DFT results

According to BEEF-vdW, hafnium molybdenum nitride (HfMo3N4) (I4/mmm) has an average DOS within approximately ±0.2 eV of the Fermi level of 0.693 states/eV per atom.
At the HSE06 level, intermetallic ZrAuLi2 (Pmm2) shows an average DOS within approximately ±0.2 eV of the Fermi level of 0.434 states/eV per atom and a mean Fermi velocity ⟨vF⟩ of 4.764 10⁵ m/s.
According to LDA, cubic Laves phase Co2Yb (under biaxial strain of +3% in the (001) plane, other dimensions fixed) (remark: 4f moments left out) has an average DOS within approximately ±0.2 eV of the Fermi level of 1.498 states/eV per atom, a spin polarization P close to the Fermi level of -61.40 % and a maximum site-projected spin moment of 0.797 μB.
At the r²SCAN+D3(BJ) level, L12-ordered Au3Cu (-3% [111] uniaxial strain) (remark: doubtful) shows an average DOS within approximately ±0.2 eV of the Fermi level of 0.285 states/eV per atom, a mean Fermi velocity ⟨vF⟩ of 9.506 10⁵ m/s and an energy relative to the unstrained structure of 5.332 meV per atom.
According to HSE06, titanium ruthenium silicide (TiRu5Si4) (P4/mmm) has an average DOS within approximately ±0.2 eV of the Fermi level of 0.087 states/eV per atom, a GH of 112.6 GPa, a Young's modulus (Voigt–Reuss–Hill average) of 298.0 GPa, a stiffness matrix element C11 of 542.0 GPa, a stiffness matrix element C12 of 145.2 GPa and a stiffness matrix element C13 of 146.8 GPa.
According to HSE06, inverse Heusler CoFe2Si (F-43m) (remark: doubtful: the run may have ended in a false, metastable or unconverged electronic or spin state) has an average DOS within approximately ±0.2 eV of the Fermi level of 0.599 states/eV per atom, a spin polarization P close to the Fermi level of -57.72 % and a maximum site-projected spin moment of 3.038 μB.
At the r²SCAN+SOC level, scandium niobium selenide (Sc4Nb3Se) (Cmmm) shows an average DOS within approximately ±0.2 eV of the Fermi level of 0.943 states/eV per atom.
According to mBEEF, La2PdCu (Amm2) has an average DOS within approximately ±0.2 eV of the Fermi level of 0.914 states/eV per atom and a mean Fermi velocity ⟨vF⟩ of 3.524 10⁵ m/s.
At the LDA level, PdCuAsO (P4/nmm) shows an average DOS within approximately ±0.2 eV of the Fermi level of 0.502 states/eV per atom.
According to HSE06, intermetallic TaNiCu2 (P4mm) has an average DOS within approximately ±0.2 eV of the Fermi level of 0.432 states/eV per atom, a mean Fermi velocity ⟨vF⟩ of 4.979 10⁵ m/s, a GH of 41.99 GPa, a Young's modulus (Voigt–Reuss–Hill average) of 116.1 GPa, a stiffness matrix element C11 of 186.5 GPa and a stiffness matrix element C12 of 165.6 GPa.
At the SCAN+rVV10 level, intermetallic Ca2Ag3La (P4/mmm) shows an average DOS within approximately ±0.2 eV of the Fermi level of 0.765 states/eV per atom.
According to HSE06, barium silver aluminum sulfide (BaAg2AlS4) (I222) has an average DOS within approximately ±0.2 eV of the Fermi level of 0.309 states/eV per atom.
At the GGA-PBEsol level, intermetallic SrMg2Ag3 (P6/mmm) shows an average DOS within approximately ±0.2 eV of the Fermi level of 0.399 states/eV per atom, a ħω_p (directional average) of 6.290 eV, an ab-plane unscreened plasma frequency of 5.449 eV, an intraband plasma energy for polarisation parallel to the c axis of 7.702 eV, a (ρλ)_avg over directions of 11.46 10⁻¹⁶ Ω m² and a ρ0λ within the basal plane of 14.70 10⁻¹⁶ Ω m².
At the r²SCAN level, intermetallic SrCoZn6 (P4/mmm) shows an average DOS within approximately ±0.2 eV of the Fermi level of 0.458 states/eV per atom, a spin polarization P close to the Fermi level of -7.93 % and a maximum site-projected spin moment of 1.696 μB.
According to LDA, WTi3C4 (I4/mmm) has an average DOS within approximately ±0.2 eV of the Fermi level of 0.286 states/eV per atom.
At the r²SCAN level, intermetallic Ru2PtNi (Cmmm) (under biaxial strain of +2.4% in the (100) plane, other dimensions fixed) shows an average DOS within approximately ±0.2 eV of the Fermi level of 1.504 states/eV per atom, a mean Fermi velocity ⟨vF⟩ of 3.534 10⁵ m/s, a ħω_p (directional average) of 7.302 eV, a (ρλ)_avg over directions of 4.357 10⁻¹⁶ Ω m², an energy relative to the unstrained structure of 29.08 meV per atom and an average in-plane stress (tensile positive) of 13.50 GPa.